First-principles data

Task: estimate the DFT (r2SCAN) result for CoNiSi2 (space group Pmc2_1, No. 26) (-0.5% isotropic strain within the (001) plane).
Answer: longest distance from Si to its first shell of neighbours 2.586 Å and strain normal to the (001) plane 0.396 %

Task: estimate the HSE06+D3(BJ) result for cyclododecasulfur (sulfur) (+0.8% isotropic strain within the (010) plane).
Answer: calculated smallest direct gap 3.392 eV

Task: estimate the DFT (r2SCAN) result for PbRu2S6 (space group P-31m, No. 162) (at p = 6 GPa).
Answer: lattice constant a 6.478 Å, lattice constant c 4.413 Å, density 6.229 g/cm³, mean distance to the nearest neighbour 2.370 Å, shortest distance from Ru to its first shell of neighbours 2.343 Å and longest distance from Ru to its first shell of neighbours 2.343 Å

Q: What does r2SCAN+D3(BJ) give for Mo3VS2Se6 (space group Pm, No. 6) (+1.2% isotropic strain within the (001) plane)?
A: The volume is 20 Å³ per atom.

Task: estimate the PET-OMat-S+D3(BJ) (machine-learned potential) result for hexagonal strontium nickelate (space group P6_3/mmc, No. 194) (+1.5% strain applied along the [1-100] axis).
Answer: energy relative to the unstrained cell 1.312 meV/atom and uniaxial stress, positive in tension 2.340 GPa

Q: What does hybrid DFT (HSE06) give for V7Fe (space group I4/mmm, No. 139)?
A: The calculated band gap is 0.0 eV.

Task: estimate the DFT (PBEsol) result for ScCo2Sn (space group P4/mmm, No. 123) (P4/mmm site ordering, fraction of unlike pairs = 33%).
Answer: density 7.968 g/cm³ and mean distance to the nearest neighbour 2.662 Å

Task: estimate the DFT (LDA) result for silicon tetrachloride (space group I-43m, No. 217) (at p = 0.5 GPa).
Answer: hole mass (harmonic mean over directions) 2.164 m_e

Task: estimate the EAM (force field) result for CoPtPd5 (space group R3m, No. 160).
Answer: volume 14 Å³ per atom

Q: What does DFT (r2SCAN) give for Mo2P3 (space group C2/m, No. 12)?
A: The volume is 16 Å³ per atom.

Task: estimate the DFT (r2SCAN) result for Pt3BiSb2 (space group Cmcm, No. 63).
Answer: volume 22 Å³ per atom

Task: estimate the EAM (force field) result for Co3NiCu2 (space group P4mm) (+0.5% biaxial strain in the (001) plane).
Answer: energy relative to the unstrained cell 0.260 meV/atom and mean in-plane stress, positive in tension 0.738 GPa

Task: estimate the DFT (r2SCAN) result for zinc diphosphide (space group R3m, No. 160) (+0.5% isotropic strain within the (11-20) plane).
Answer: lattice constant c 14.99 Å, density 4.412 g/cm³, mean distance to the nearest neighbour 2.427 Å, shortest distance from Zn to its first shell of neighbours 2.607 Å, longest distance from Zn to its first shell of neighbours 2.698 Å and strain normal to the (11-20) plane -0.373 %
In experiments on unstrained ZnP2 (β, monoclinic, P21/c), the density is 3.55 g/cm³.

Q: What does DFT (r2SCAN) give for Ni2SSe (space group P-4m2, No. 115)?
A: The density of states within about 0.2 eV of the Fermi level is 0.496 states/eV per atom and the mean Fermi velocity is 1.440 10⁵ m/s.

Task: estimate the hybrid DFT (HSE06) result for In2Ga4PSb5 (space group Cm, No. 8).
Answer: calculated band gap 0.5 eV

Task: estimate the MACE-MPA-0 (machine-learned potential) result for Mo2CrMn (space group Fm-3m, No. 225).
Answer: shear modulus (Hill average) 111.2 GPa, Young's modulus (Hill average) 292.2 GPa, elastic constant C11 410.0 GPa, elastic constant C12 188.1 GPa, elastic constant C44 111.3 GPa and Poisson's ratio (Hill average) 0.314

Q: What does DFT (PBEsol) give for Na2CuBr4 (space group Cmmm)?
A: The volume is 27 Å³ per atom.

Task: estimate the DFT (r2SCAN) result for Ga2AlNSb2 (space group P3m1).
Answer: density 5.128 g/cm³, mean distance to the nearest neighbour 2.307 Å, lattice constant a 3.992 Å, lattice constant c 19.90 Å and mean distance from the Sb site to its 4 nearest neighbours 2.598 Å

Q: What does hybrid DFT (HSE06) give for Ga3AlAs3Sb (space group R3m, No. 160) (-2.4% isotropic strain within the (0001) plane)?
A: The calculated band gap is 0.7 eV.

Task: estimate the vdW-DF2 result for CuInSn (space group R-3m, No. 166) (remark: doubtful: it includes the strain energy of another functional's geometry).
Answer: formation energy 0.3 eV per atom

Task: estimate the DFT (PBEsol) result for ScHfNi4Si2 (space group Amm2) (remark: without LO-TO splitting).
Answer: highest zone-center phonon 433 cm⁻¹

Q: What does DFT (PBEsol) give for PuZn2 (space group Fd-3m, No. 227)?
A: The lattice constant a is 7.530 Å, the density is 11.66 g/cm³ and the mean distance to the nearest neighbour is 2.816 Å.
Measurements on it find a = 7.747 Å (Cu2Mg type, Zn-rich) and a density of 10.54 g/cm³ (Cu2Mg type, from X-ray cell).

Q: What does PET-OMat-S (machine-learned potential) give for Pd2Si3 (space group P-4c2)?
A: The volume is 16 Å³ per atom.

Task: estimate the vdW-DF-cx result for RuWO5 (space group C2/c, No. 15) (remark: doubtful: it includes the strain energy of another functional's geometry).
Answer: formation energy -1.6 eV per atom

Task: estimate the r2SCAN+D3(BJ) result for C5H12Cl2N4OZn (space group P-1, No. 2) (at p = 6 GPa).
Answer: longest distance from Zn to its first shell of neighbours 2.245 Å and change in volume -19.81 %

Q: What does DFT (PBEsol) give for CrB-type manganese monoboride (+3% (001) biaxial strain, out-of-plane dimension fixed)?
A: The density of states within about 0.2 eV of the Fermi level is 0.529 states/eV per atom, the mean Fermi velocity is 2.899 10⁵ m/s, the spin polarisation near the Fermi level is 10.88 %, the largest spin moment on one atom is 1.759 μB, the energy relative to the unstrained cell is 27.52 meV/atom and the mean in-plane stress, positive in tension is 17.18 GPa.

Task: estimate the PET-OMAD-S+D3(BJ) (machine-learned potential) result for BeZn3S3Se (space group Cm, No. 8) (remark: without LO-TO splitting).
Answer: highest zone-center phonon 547 cm⁻¹

Q: What does PET-OMat-S (machine-learned potential) give for AuZn5 (space group P-62m) (remark: without LO-TO splitting)?
A: The highest zone-center phonon is 167 cm⁻¹.

Task: estimate the optB86b-vdW result for Pd5Sn2 (space group P4/mmm, No. 123).
Answer: density of states within about 0.2 eV of the Fermi level 0.190 states/eV per atom

Task: estimate the DFT (PBEsol) result for Hf3Ni (space group Cmcm, No. 63).
Answer: density of states within about 0.2 eV of the Fermi level 1.141 states/eV per atom

Task: estimate the hybrid DFT (HSE06) result for MoAu5 (space group P-62m, No. 189) (-1% isotropic strain within the (0001) plane).
Answer: volume 17 Å³ per atom

Q: What does DFT (r2SCAN) give for Nb2GaSi (space group P63/mmc)?
A: The density of states within about 0.2 eV of the Fermi level is 0.617 states/eV per atom.